| formula | symmetry | method | net magnetization [Bohr magnetons per atom] |
|---|---|---|---|
| Ta2Fe3Rh | P63/mmc | DFT (r2SCAN) | 0.0 |